First-principles data

Hf3Nb3H in Pmm2 / anisotropic Eliashberg theory in PBEsol / superconducting transition temperature from anisotropic Eliashberg theory 10.8 K
AcReN3 in Pm-3m / anisotropic Eliashberg theory in PBEsol / superconducting transition temperature from anisotropic Eliashberg theory 3.5 K
PtHg4 in Im-3m / anisotropic Eliashberg theory in PBEsol / superconducting transition temperature from anisotropic Eliashberg theory 0.0 K
Sc3AlB in Pm-3m / anisotropic Eliashberg theory in PBEsol / superconducting transition temperature from anisotropic Eliashberg theory 7.7 K
TiP in Fm-3m / anisotropic Eliashberg theory in PBEsol / superconducting transition temperature from anisotropic Eliashberg theory 5.9 K
LiLuHg2 in Fm-3m / anisotropic Eliashberg theory in PBEsol / superconducting transition temperature from anisotropic Eliashberg theory 1.9 K
L12 NbZn3 / anisotropic Eliashberg theory in PBEsol / superconducting transition temperature from anisotropic Eliashberg theory 0.0 K
Mg6AuPb2 in P-62m / anisotropic Eliashberg theory in PBEsol / superconducting transition temperature from anisotropic Eliashberg theory 0.2 K
Nb3ReOs2 in P-3m1 / anisotropic Eliashberg theory in PBEsol / superconducting transition temperature from anisotropic Eliashberg theory 15.8 K
ε-Ni3N / anisotropic Eliashberg theory in PBEsol / superconducting transition temperature from anisotropic Eliashberg theory 0.0 K
Lu2S in P-3m1 / anisotropic Eliashberg theory in PBEsol / superconducting transition temperature from anisotropic Eliashberg theory 0.1 K
YRhBi in F-43m / anisotropic Eliashberg theory in PBEsol / superconducting transition temperature from anisotropic Eliashberg theory 1.2 K
1T-RhTe2 in P-3m1 / anisotropic Eliashberg theory in PBEsol / superconducting transition temperature from anisotropic Eliashberg theory 2.9 K; vs expt.: RhTe2 (pyrite type, Pa-3): superconducting temperature 1.51 K (low-temperature modification)
La3Sn in Pm-3m / anisotropic Eliashberg theory in PBEsol / superconducting transition temperature from anisotropic Eliashberg theory 8.0 K
Ti3Nb3HgIn in P4mm / anisotropic Eliashberg theory in PBEsol / superconducting transition temperature from anisotropic Eliashberg theory 0.5 K
Ag2Hg in Immm / anisotropic Eliashberg theory in PBEsol / superconducting transition temperature from anisotropic Eliashberg theory 0.0 K
CaLaIn2 in I4/mmm / anisotropic Eliashberg theory in PBEsol / superconducting transition temperature from anisotropic Eliashberg theory 0.0 K
PdAsSe in P2_13 / anisotropic Eliashberg theory in PBEsol / superconducting transition temperature from anisotropic Eliashberg theory 0.9 K
CuAu5 in P4/mmm / anisotropic Eliashberg theory in PBEsol / superconducting transition temperature from anisotropic Eliashberg theory 0.0 K
Mo5Re3 in Im-3m / anisotropic Eliashberg theory in PBEsol / superconducting transition temperature from anisotropic Eliashberg theory 15.7 K
ThSn in Fm-3m / anisotropic Eliashberg theory in PBEsol / superconducting transition temperature from anisotropic Eliashberg theory 0.0 K
ThIrBeSi2 in I4mm / anisotropic Eliashberg theory in PBEsol / superconducting transition temperature from anisotropic Eliashberg theory 0.2 K
Sr2AgAu in Amm2 / anisotropic Eliashberg theory in PBEsol / superconducting transition temperature from anisotropic Eliashberg theory 0.0 K
BaSrBiSb2 in Imm2 / anisotropic Eliashberg theory in PBEsol / superconducting transition temperature from anisotropic Eliashberg theory 5.5 K
CsCl-type LuAu / anisotropic Eliashberg theory in PBEsol / superconducting transition temperature from anisotropic Eliashberg theory 0.4 K; vs expt.: superconducting temperature 0.37 K (CsCl type)
BaAu in Pm-3m / anisotropic Eliashberg theory in PBEsol / superconducting transition temperature from anisotropic Eliashberg theory 0.6 K
Zr4CN3 in Pm-3m / anisotropic Eliashberg theory in PBEsol / superconducting transition temperature from anisotropic Eliashberg theory 4.1 K
LaMg2Al in F-43m / anisotropic Eliashberg theory in PBEsol / superconducting transition temperature from anisotropic Eliashberg theory 0.0 K
RaAuH2 in I4/mcm / anisotropic Eliashberg theory in PBEsol / superconducting transition temperature from anisotropic Eliashberg theory 4.2 K
La3IrPt2Sn3 in P-62m / anisotropic Eliashberg theory in PBEsol / superconducting transition temperature from anisotropic Eliashberg theory 0.0 K
RuPdBe2 in Fm-3m / anisotropic Eliashberg theory in PBEsol / superconducting transition temperature from anisotropic Eliashberg theory 0.2 K
Ti6CO2 in P-31m / anisotropic Eliashberg theory in PBEsol / superconducting transition temperature from anisotropic Eliashberg theory 10.4 K